| Formula | Case | Functional | Remark | Result |
|---|---|---|---|---|
| clean Si(001)-2×1, strained by −1.5% in its plane | neutral N atom on Si's site, 2.29 nm² cell | r2SCAN+rVV10 | - | mean N–host bond length in the ninth atomic layer 1.83 Å |
| clean InAs(110) | reaction N (adatom) + As (top layer) → N (top layer) + As (adatom) (incorporation of an adatom), 1.57 nm² cell | r2SCAN+rVV10 | includes a rearrangement of the surface | mean length of the bonds between nitrogen in the uppermost layer and neighbouring host atoms 2.09 Å |